Calculated properties

Crystal, Space group, Theory, CBM effective mass [m_0]
Ga2AlB2N5, "R3m, no. 160", GGA-PBEsol, 0.41
SeAsPO6F2, "P3, no. 143", DFT-LDA, 1.12